First-principles data

[r2SCAN shifted to the HSE06 gap] Nd2MoN4 (Fddd): n_a(589 nm) = 2.86, refractive index n_b at 589 nm = 2.95, n_c(589 nm) = 2.75
[r2SCAN+rVV10 shifted to the HSE06 gap] CsPaOBr4 (C2/m): refractive index n_b at 589 nm = 1.85, refractive index at 589 nm nearly parallel to a* = 1.96, refractive index at 589 nm at 9° to the c axis = 2.00
[r2SCAN+rVV10 shifted to the HSE06 gap] GeTeSe (P1): refractive index at 589 nm in a direction 10° from the a axis = 3.16, refractive index at 589 nm at 38° to the c axis = 3.63, n(589 nm) at 47° from the b axis = 3.89
[r2SCAN shifted to the HSE06 gap] LiIrF6 (R-3): refractive index for 589 nm light polarised normal to the c axis = 1.49, n_c(589 nm) = 1.69
[r2SCAN shifted to the HSE06 gap] Fr2MgF4 (I4/mmm): refractive index for 589 nm light polarised normal to the c axis = 1.60, n_c(589 nm) = 1.59
[r2SCAN+rVV10 shifted to the HSE06 gap] C2H8N2O3 (Pna21): n_a(589 nm) = 1.61, refractive index n_b at 589 nm = 1.53, n_c(589 nm) = 1.52
[r2SCAN shifted to the HSE06 gap] KMo2SbO8 (P-1): n(589 nm) at 29° from the b axis = 2.07, refractive index at 589 nm in a direction 32° from the a axis = 2.16, refractive index at 589 nm at 39° to the c axis = 2.31
[r2SCAN shifted to the HSE06 gap] Ca2Bi2O2Se3 (C2/m): refractive index at 589 nm at 8° to the c axis = 2.59, refractive index n_b at 589 nm = 4.60, refractive index at 589 nm nearly parallel to a* = 4.68
[r2SCAN+rVV10 shifted to the HSE06 gap] Li2HgBr4 (I-4): refractive index for 589 nm light polarised normal to the c axis = 1.94, n_c(589 nm) = 1.95
[r2SCAN shifted to the HSE06 gap] Ba3MgSb2O9 (P-3m1): refractive index for 589 nm light polarised normal to the c axis = 2.03, n_c(589 nm) = 2.05
[r2SCAN shifted to the HSE06 gap] KNaCuP2O7 (P21/c): refractive index n_b at 589 nm = 1.55, refractive index at 589 nm normal to the ab plane = 1.55, n_a(589 nm) = 1.63
[r2SCAN shifted to the HSE06 gap] TlPd2S3 (R-3m): refractive index for 589 nm light polarised normal to the c axis = 5.38, n_c(589 nm) = 4.76